According to r²SCAN+rVV10, the reaction GaCH3(g) + H* → GaH(CH3)* (insertion in a surface bond) at a surface Ge atom on H-passivated Ge(001)-(2×1) (2.56 nm² cell) has a TS distance between the Ga and Ge atoms that become bonded of 2.96 Å, a TS distance between the Ga and H atoms that become bonded of 1.64 Å, a R(Ge-H) in the transition-state geometry, bond broken of 1.96 Å and a lower bound on ν‡ (imaginary mode, absolute value) of 484 cm-1.